Calculated properties

Within r2SCAN+rVV10, the (11-1) surface of Na5In2Ga3O10 (C2/m) is found to have a surface energy of 1.12 J/m2.
GaGe₂Te (P3̄m1) was studied in r2SCAN+rVV10, where its density equals 5.39 g/cm³, its energy above competing phases equals 0 meV/atom and its cohesive energy equals 3.62 eV/atom.
GaCaF₅ (C2/c) was studied in r2SCAN+rVV10, where its density equals 3.52 g/cm³ and its cohesive energy equals 4.89 eV/atom.
ThCr₄La₁₁N₂₀ (C2) was studied in r²SCAN, where its surface energy of the lowest termination of the easiest face equals 1.17 J/m².
K₄Ge₃Si₁₆B₄ (P4̄3n) was studied in r²SCAN, where its volume equals 18.2 Å³/atom.
Zn3Be13O16 (I-43m) was studied in HSE06, where its calculated least direct gap equals 6.77 eV.
ordered Mg₀.₅Hg₀.₅Te (I4̄2d) was studied in r2SCAN+rVV10, where its volume equals 34.0 Å³/atom.
Within r2SCAN+rVV10, PdO₂ (Pnnm) is found to have a formation energy of -0.48 eV/atom.